With HSE06 hybrid DFT, we obtain for Fe on Ga's site next to Sc on Ga's site in wurtzite GaN in P63mc (charge 0, spin 5/2, about C1 symmetry, nucleus: Ga with 4 N at 1.94 to 1.95 Å, 3.21 Å from the atom with the most spin) (remark: the isotropic part lacks core polarization) a ⁶⁹Ga A-tensor eigenvalue of least magnitude of 5.40 MHz, a ⁶⁹Ga A-tensor eigenvalue of intermediate magnitude of 6.04 MHz and a principal value of A(⁶⁹Ga) with the greatest magnitude of 8.74 MHz. With HSE06 hybrid DFT, we obtain for a Ga–S defect pair (Ga(As)–S(As)) in zincblende GaAs (charge +1, spin 1, about Cs symmetry, nucleus: Ga with 4 Ga at 2.39 to 2.52 Å, part of the defect and with the most spin) (remark: the ground state is unsure; the isotropic part lacks core polarization) a ⁶⁹Ga A-tensor eigenvalue of least magnitude of -47.3 MHz, a ⁶⁹Ga A-tensor eigenvalue of intermediate magnitude of -50.7 MHz and a principal value of A(⁶⁹Ga) with the greatest magnitude of -170 MHz. Calculations on Li on Ga's site next to S on O's site in β-Ga2O3 in C2/m (charge -1, spin 1/2, on the Ga site with 4 O at a mean 1.84 Å and the O site with 3 Ga at a mean 1.91 Å, about Cs symmetry, nucleus: Ga with 5 O at 1.94 to 2.13 Å and 1 S at 2.30 Å, 2.3 Å from the atom with the most spin, mean of 2 alike) with HSE06 hybrid DFT (remark: this charge is never the stable one; the isotropic part lacks core polarization) yield a ⁶⁹Ga A-tensor eigenvalue of least magnitude of -69.4 MHz, a ⁶⁹Ga A-tensor eigenvalue of intermediate magnitude of -69.9 MHz and a principal value of A(⁶⁹Ga) with the greatest magnitude of -73.5 MHz.